Formula	Space group	Case	Functional	Remark	Result
surface reaction CH2CNH* → CH2CN* + H* on the Si-terminated IrSi(011) surface (axes b < a < c)	-	-	r²SCAN+rVV10//rev-vdW-DF2	the same calculation in rev-vdW-DF2 missed its lab check	activation barrier from the adsorbed reactant 1.66 eV; energy of the transition state relative to the gas-phase reactant -1.29 eV
(101)-oriented α-cristobalite SiO2 with a single-silanol surface concentration of 4.9 × 10¹⁴ cm⁻²	-	N atom (in C8H19HfN2; bonded to 2 C and Hf; accepting an H bond from O) of the adsorbed product of the step O-Hf(NEt2)3* → O-Hf(NEt2)(NEtCHMe)* + HNEt2 (earlier: Hf(NEt2)4 binds at O-H and loses NEt2 as HNEt2), surface coverage 0.61 nm⁻²	HSE06 ΔSCF on r²SCAN+rVV10 geometries	its lab check passed, but had no case like this; the product may have lower forms	core-level N 1s binding energy (from the vacuum level of the adsorbate-free surface, calibrated to one measured line) 403.02 eV
hydroxylated monoclinic HfO2(001), with 7.6 bridging OH per nm², after replacing 0.9 OH per nm² by Br	-	reaction OH(surface) + 1/2 Br2(g) → Br(surface) + 1/2 O2(g) + 1/2 H2(g), cell area 1.05 nm²	RPBE//r²SCAN+rVV10	not checked against measurements	mean reaction energy (from zero up to this coverage) 1.65 eV
elementary step CHNH* + * → HCN* + H* on Co(0001)	-	-	harmonic transition-state theory on rev-vdW-DF2	this method missed its lab check on barriers	log10 of the forward rate constant in s⁻¹ (200 °C) 3.1; log10 of the forward rate constant in s⁻¹ (300 °C) 4.9; log10 of the forward rate constant in s⁻¹ (400 °C) 6.2; log10 of the backward rate constant in s⁻¹ (300 °C, per site at unit coverages) 0.8
zinc-blende cadmium sulfide	#216	Er-for-Cd substitution (Er_Cd), dopant-favourable growth limit, (Δμ_Er, Δμ_Cd) = (-3.51, 0) eV with respect to the elements	r²SCAN with HSE06 band edges + a hydrogenic model with r²SCAN's band mass	the guest's 4f shell is frozen; not checked against measurements	formation energy with Fermi level at valence band top (charge 0) 1.15 eV
Cl-covered Si(110)	-	reaction GeH2(g) + Cl* → GeH2Cl* (insertion in a surface bond) at a surface Si atom, surface supercell of 1.25 nm²	transition-state theory on r²SCAN+rVV10	not checked against measurements; includes the strain of a crowded layer	log10 of the rate constant of crossing the barrier in s⁻¹ (from the adsorbed state, 800 °C) 8.3; log10 of the rate constant of crossing the barrier in s⁻¹ (from the adsorbed state, 1000 °C) 8.7
gaseous Cu(OEt)	-	name: ethoxocopper	ωB97M-V without VV10//ωB97X-D3(BJ)	not checked against measurements	mean static electronic polarizability 8.44 Å³
gas-phase dissociative attachment (e + InH3(OH2) → H + InH2(OH2)⁻, anion made up of weakly associated fragments)	-	-	B2GP-PLYP-D3(BJ)//ωB97X-D3(BJ)	not checked against measurements	thermochemical threshold energy at 0 K 1.53 eV
amorphous InGaZnO4 (cooled at 270 K/ps)	-	O atom (bonded to 2 In and 2 Zn; 3.24 Å from the defect) at interstitial H (charge +1; as a hydroxyl; nearest metals Zn at 2.3 Å, In at 2.5 Å, Zn at 2.8 Å, In at 2.9 Å and Zn at 3.1 Å)	HSE06 on r²SCAN geometries	such values missed their lab check; a learned potential made the glass; the sign means little, as η is near 1	quadrupole coupling C_Q of ¹⁷O 1.93 MHz
the gas-phase dissociative electron attachment e⁻ + C5F10O → CF3C(O)C(CF3)2 + F⁻	-	parent molecule: perfluoro(3-methyl-2-butanone)	PBE0-D3(BJ)//ωB97X-D3(BJ)	not checked against measurements	thermochemical threshold energy at 0 K 1.01 eV
gas-phase ion-pair formation e⁻ + SnHMe → SnMe⁺ + H⁻ + e⁻	-	-	CCSD(T)//ωB97X-D3(BJ)	not checked against measurements	thermochemical threshold energy at 0 K 8.65 eV
atomic N adsorbed on chlorinated rutile TiO2(110), with 2.6 terminal Cl and 2.6 bridging Cl per nm²	-	coverage 0.87 per nm², reacted: NCl (with Cl from the surface, on Ti)	rev-vdW-DF2//r²SCAN+rVV10	not checked against measurements; depends on the slab's thickness; other products may be lower	reactive adsorption energy from the gas (negative if exothermic) -2.23 eV